## carbon interstitial (C_i) in the vicinity of the SiO2–4H-SiC(11-20) interface, in SiO2 (amorphous), d = 2.5 Å from interface 2, bonded neighbours 2 O + 1 Si and 2 O + 1 Si in charge states +2 and -2, respectively
HSE06 hybrid DFT results
remark: one site in one model; one charge is only metastable; includes a wider rearrangement of the stack; its rebonding leaves an atom further out short of a bond; the defect moves or rebonds away from this site; not converged with the cell's size; this method missed its lab check
+2/+1 CTL referenced to the 4H-SiC VBM: -0.29 eV
depth of the +2/+1 charge transition level below the conduction band edge of 4H-SiC: 3.42 eV
E_t − E_v (+2/+1), a-SiO2: 1.87 eV
thermodynamic transition level (+2/+1), energy below the conduction band minimum of amorphous SiO2: 5.60 eV